{"compound": "Au1 Ta1", "space_group": "P4/mmm", "method": "PBEsol", "heat of formation [eV atom⁻¹]": -0.1}
{"compound": "MgCd3Zn2Se6", "space_group": "Cm", "method": "PBEsol+D3(BJ)", "remark": "doubtful: it includes the strain energy of another functional's geometry", "heat of formation [eV atom⁻¹]": -0.6}
{"compound": "Co1 Fe4 Pd3", "space_group": "P4/mmm", "method": "MS1", "remark": "doubtful: it includes the strain energy of another functional's geometry", "heat of formation [eV atom⁻¹]": -0.2}
{"compound": "MgIn", "space_group": "C2/m", "method": "PBEsol", "heat of formation [eV atom⁻¹]": -0.1}